HSE06 run on Fe3Cr2Sb(PO4)6 in P1 finished: maximum absolute local magnetic moment on Fe (atomic-sphere integration) = 4.06 μB, maximum absolute local magnetic moment on Cr (atomic-sphere integration) = 3.24 μB
HSE06 run on F6KMgMo in #74 finished: maximum absolute local magnetic moment on Mo (atomic-sphere integration) = 1.74 μB